Formula  System  Method  Remark  Result
amorphous In-Ga-Zn oxide (In:Ga:Zn = 5:1:3)  O atom (of those within 4 Å) whose 1s level changes most at an O vacancy holding two H (charge 0)  LAK on r2SCAN geometries  such values missed their lab check; a learned potential made the glass; some sites include a lasting rearrangement of the glass  size of the quadrupole coupling C_Q of ¹⁷O (mean over 6 sites) 3.08 MHz; size of the quadrupole coupling C_Q of ¹⁷O (lowest of 6 sites) 1.80 MHz; size of the quadrupole coupling C_Q of ¹⁷O (highest of 6 sites) 4.51 MHz; scatter (1σ) of the size of the quadrupole coupling C_Q of ¹⁷O (over 6 sites) 1.09 MHz
non-crystalline In–Ga–Zn oxide with [In]:[Ga]:[Zn] = 10:1:1  O atom (of those within 4 Å) whose 1s level changes most at interstitial H (charge -1)  LAK on r2SCAN geometries  such values missed their lab check; a learned potential made the glass; some sites aren't minima in HSE06; some sites include a lasting rearrangement of the glass; most sites probably have a lower form  size of the quadrupole coupling C_Q of ¹⁷O (mean over the 4 sites where it's bonded to 4 In) 1.79 MHz
non-crystalline In-Zn oxide of metal composition In:Zn = 2:1  O atom (of those within 4 Å) whose 1s level changes most at an O vacancy (charge +2)  r²SCAN  such values missed their lab check; a learned potential made the glass; some sites aren't minima in HSE06; some sites include a lasting rearrangement of the glass  size of the quadrupole coupling C_Q of ¹⁷O (mean over the 4 sites where it's bonded to 3 In) 4.18 MHz; size of the quadrupole coupling C_Q of ¹⁷O (mean over the 9 sites where it's bonded to 3 In and 1 Zn) 2.40 MHz; size of the quadrupole coupling C_Q of ¹⁷O (mean over the 12 sites where it's bonded to 4 In) 2.74 MHz